When the (0001) Fe6Si surface (No. 166) (terminated by a half layer of Fe over Si and, on the other side, terminated by a half layer of Fe over Fe, Fe, Fe and Fe) is calculated with r2SCAN, the average surface energy is 2.37 J/m2 and the average tensile surface stress (τ11 + τ22)/2 is 1.7 N/m. We ran r2SCAN on the (100) Ca2NiRhSn4 surface (No. 38) (terminated by Sn over CaNi and, on the other side, terminated by Sn over CaRh) and found that its average surface energy is 0.88 J/m2 and its average tensile surface stress (τ11 + τ22)/2 is 1.3 N/m.